compound & symmetry & case & theory & remark & result \\
\hline
HfZrO4 & Pc & Sr on Hf's site, net spin 1 μB at charge -1 and 0 μB at charge -2 & r²SCAN & one charge is never the lowest (negative U) & mass-weighted atomic displacement between the relaxed -1 and -2 charge states 2.98 amu^½ Å; maximum atomic displacement between charge states -1 and -2 0.26 Å \\
clean (111) surface of germanium in its 2×2 adatom reconstruction & - & reaction GeH3SiH3(g) → GeH2SiH3* + H* (dissociative adsorption; GeH2SiH3 goes to the Ge rest atom and H to the Ge adatom) at an adatom and the nearest rest atom (bare Ge and bare Ge), 1.66 nm² cell & r²SCAN+rVV10 & not checked against measurements & precursor-state adsorption energy before reaction (negative = bound) -0.37 eV; reaction energy with the separated reactants as the zero of energy, to the product -1.23 eV \\
polar orthorhombic hafnium oxide & Pca21 & pair made of a substitutional Si impurity at the Hf site and a substitutional Zr impurity at the Hf site (Si_Hf–Zr_Hf), charge -1, spin 1/2, about C1 symmetry, nucleus: O with 1 Si at 1.71 Å and 2 Hf at 2.11 to 2.23 Å, 1.71 Å from the atom with the most spin & HSE06 & the electron may be partly the host's own & isotropic hyperfine parameter a for ¹⁷O -52.7 MHz; ¹⁷O anisotropic HFCC A_aniso (A∥ = A_iso + 2A_aniso) -7.72 MHz; eQV_zz/h at the ¹⁷O nucleus 3.30 MHz; quadrupolar asymmetry parameter η_Q 0.85; spin density integrated over the atom's Voronoi cell 0.049 electrons; s-projected spin magnetization within the atom's PAW sphere 0.006 electrons \\
theta-alumina & - & pair made of a substitutional Si impurity at the Al site and an O-site vacancy (Si_Al–V_O), charge -1, at a 3-fold site of O, C1 symmetry & PBEsol at r²SCAN's lattice & - & ⟨d(Si–O)⟩ over 2 O neighbors of the defect Si 1.748 Å \\
amorphous InZnO_x (In/Zn = 5/1) & - & O atom (neighbours Zn at 2.05 Å (which has 4 O), In at 2.09 Å (6 O), In at 2.09 Å (6 O), In at 2.19 Å (6 O)), defect-free, quenched sample 2, 1 eV broadening, energy scale calibrated to ZnO's measured peak & LAK with a full core hole on r²SCAN geometries & such values missed their lab check; a learned potential made the glass & rising-edge energy at 0.25 Mb in the O K-edge absorption spectrum 531.59 eV; normalized first moment of the O K-edge XAS spectrum over 528–548 eV 538.81 eV; oxygen K-edge absorption peak energy (1st of 3 peaks) 532.8 eV; energy position of oxygen K-edge XANES peak 2 of 3 536.5 eV; O K-edge absorption peak energy (3rd of 3 peaks) 541.0 eV \\
α-cristobalite SiO2(101) with 4.9 single Si-OH groups per nm² & - & reaction O-H* + FeCp2 → O-Fe(C5H5)* + CpH (first ligand exchange), 1.63 nm² cell & rev-vdW-DF2//r²SCAN+rVV10 & not checked against measurements; the path was followed in a higher electronic state & product-complex energy relative to the separated reactants (products adsorbed, not yet desorbed) 1.02 eV; energy of desorption of the gaseous product 1.03 eV \\
magnesium- and zirconium-codoped wurtzite AlN, with 16.7% and 16.7% of cation sites occupied, respectively & - & (0001) film at -1% biaxial strain, one quasi-random Al32Mg8Zr8N48 cell, lowest unconstrained path found for polarization reversal in 48 formula units & PBEsol & not checked against measurements & ferroelectric switching barrier 65.1 meV per formula unit \\
V_As–O complex near the interface of Al2O3 with As-terminated In0.5Ga0.5As(001) & - & 1.1 Å into the In0.5Ga0.5As from interface 1, the upper As-terminated (001) face of In0.5Ga0.5As against Al2O3 & TASK & one site in one model; a metastable level in HSE06; includes a wider rearrangement of the stack; the same calculation in HSE06 missed its lab check & (0/-1) charge transition level above the VBM of In0.5Ga0.5As 0.14 eV \\
rock salt ZnO with Ce on 2.08% of the cation sites and compensating vacancies on 2.08% of the cation sites & - & stress-free, one quasi-random Zn46CeO48 cell & HSE06 on r²SCAN+rVV10 geometries & this method missed its lab check & calculated energy gap (counting any defect levels) 2.86 eV \\
P-substituted AlN (P63mc, N-site dopant fraction 2.78%, dopant concentration 1.3×10²¹ cm⁻³) & - & periodic array of neutral dopants, at the undoped r2SCAN lattice, no spin-orbit coupling & TASK on r²SCAN geometries & not checked against measurements & change in CBM energy due to doping, with the host atom cores as reference 0.001 eV; unfolded spectral weight of the conduction band minimum 91 %; P-projected weight of the conduction-band edge 0.8 % \\
Al3Y & P63/mmc & pair made of C in an interstitial position and an Y-site vacancy (C_i–V_Y) & PBEsol & not checked against measurements; probably only metastable against splitting into two defects & formation energy relative to the most stable C site in the extreme Al-rich limit, where a native defect has zero formation energy 1.44 eV; formation energy relative to the most stable C site in the extreme Y-rich limit, where a native defect has zero formation energy 4.49 eV; relative formation energy of C (most stable site = 0) at chemical potentials midway between the two limits 2.96 eV \\
C2H5* dissociating to C2H4* + H* on Al/Cu-terminated θ-CuAl2(101) & - & - & harmonic transition-state theory on RPBE//rev-vdW-DF2 & - & base-10 logarithm of the forward reaction rate constant in s⁻¹ at 200 °C -1.3; base-10 logarithm of the forward reaction rate constant in s⁻¹ at 300 °C 1.1; base-10 logarithm of the forward reaction rate constant in s⁻¹ at 400 °C 2.9; log10 of the backward rate constant in site⁻¹ s⁻¹ at 300 °C and unit coverages 8.3 \\
gas-phase dissociative ionization e⁻ + SnCl2(NMe3) → SnCl2 + NMe3⁺ + 2 e⁻ & - & - & CCSD(T)//ωB97X-D3(BJ) & not checked against measurements & thermodynamic energy threshold E_thr at 0 K 9.04 eV \\
4H-SiC & P63mc & As on Si's site next to a vacancy of Si, on the quasi-cubic site of Si and the quasi-cubic site of Si, net spin 2 μB at charge -1 and 1 μB at charge -2 & r²SCAN & the spin is unsure; such energies were too low in their lab check & vertical photoluminescence energy for electron capture at charge -1 0.38 eV; E_opt (vertical), electron photoionization to the conduction band from charge -2 0.95 eV; vertical transition energy for radiative hole capture, initial charge state -2 1.66 eV; vertical photoionization energy for hole emission from charge state -1 2.23 eV \\
clean monoclinic ZrO2(-111) surface & - & surface O atom (bonded to W of the adsorbate; 2.3 Å above the adsorbate-free surface's top heavy atom) beside the adsorbed product of the step WF5* → WF4* + F* (earlier: WF6 dissociates at its bond to F), coverage 0.75 per nm² & r²SCAN+rVV10 & the product may have lower forms & surface–adsorbate O–W bond length 1.68 Å \\
iridium & Fm-3m & F randomly substituted for Ir, 5.8 per 100 lattice sites, atoms at rest, averaged over directions & r²SCAN + Kubo-Greenwood on PBEsol geometries & many defects may have changed form on relaxing & residual resistivity ρ_0 27.9 μΩ-cm; residual resistivity per unit defect concentration 4.8 μΩ cm per % of sites \\